DFT results

crystal & system & functional & remark & result \\
\hline
amorphous InGaZnO4 & O atom (bonded to 2 In, 1 Ga and 1 Zn; to 1 In, 1 Ga and 1 Zn without the defect; 2.78 Å from the defect) at an O vacancy holding two H (charge 0; as two H on metals; the missing O was bonded to 3 In and 1 Zn; nearest metals In at 2.1 Å, In at 2.3 Å, Zn at 2.3 Å, In at 2.4 Å and Zn at 2.9 Å) & HSE06 on r2SCAN geometries & such values missed their lab check; a learned potential made the glass; includes a lasting rearrangement of the glass & C_Q (e²qQ/h) of ¹⁷O -2.13 MHz \\
gaseous TiCl3(OSiMe3) & name: trichloro(trimethylsiloxo)titanium & binary-encounter-Bethe (BEB) theory on Hartree-Fock orbitals with an ωB97M-V threshold & not checked against measurements; Hartree-Fock's electronic state may differ from DFT's & electron-impact TICS at 100 eV 23.5 Å²; electron-impact TICS at 200 eV 18.7 Å²; electron-impact TICS at 500 eV 11.0 Å²; electron-impact TICS at 1000 eV 6.65 Å² \\
the gas-phase dissociative ionization e⁻ + AsS2 → AsS⁺ + S + 2 e⁻ & - & ωB97M-V//ωB97X-D3(BJ) & not checked against measurements & thermochemical reaction threshold ΔE(0 K) 10.36 eV \\
NH2/NH-terminated β-Si3N4(0001) (6.0 NH2 nm⁻², 6.0 NH nm⁻²) & reaction N-H* + SiH3(NSi2H6) → N-SiH2(NSi2H6)* + H2 (first ligand exchange), A = 1.50 nm² per surface cell & r2SCAN+rVV10 & - & transition-state interatomic distance of the H–H bond made in the reaction 1.17 Å; TS distance between the Si and N atoms that become bonded 1.79 Å; R(N-H) in the transition-state geometry, bond broken 1.20 Å; R(Si-H) in the transition-state geometry, bond broken 2.64 Å; lower bound on the imaginary frequency of the transition state 885 cm-1 \\
otherwise H-passivated Si(001)-2×1 surface & reaction SiH3Cl(g) → SiH2Cl* + H* (dissociative adsorption) at the two atoms of one dimer (bare Si and bare Si), A = 2.36 nm² per surface cell & HSE06-D3(BJ)//r2SCAN+rVV10 with a CCSD(T) cluster correction & not checked against measurements & adsorption energy prior to reaction, negative for binding -0.34 eV; E_rxn (product vs. separated reactants) -2.43 eV \\
5-layer-thick MoS2 film stacked AbA-CaC-AcA-CbC-BcB & stacking listed bottom to top, anions in uppercase & LDA & not checked against measurements & energy of the valence band top measured from the vacuum level above -5.477 eV; EC − E_vac,top -4.676 eV \\
α-quartz SiO2(0001) with initially 9.7 Q2 silanols (OH groups) per nm², after 1.4 HF per nm² have adsorbed & surface area of 1.44 nm² per cell & r2SCAN+rVV10 & from a provisional projection & arithmetic mean of the F-Si ICOHP over added F atoms bonded to 1 Si -8.92 eV; ⟨ICOBI⟩(F–Si), added F, CN_Si = 1 0.65 \\
4H-silicon carbide & Ni interstitial defect, 4H polytype, charge +2, spin 1, about C3v symmetry, nucleus: Si with 4 C at 1.87 to 1.91 Å, 3.97 Å from the atom with the most spin, mean of 3 alike & DD-PBE0 on HSE06 geometries & the isotropic part lacks core polarization & isotropic hyperfine interaction with the ²⁹Si nucleus -13.1 MHz; anisotropic ²⁹Si hyperfine constant b (A∥ = a + 2b) -3.01 MHz \\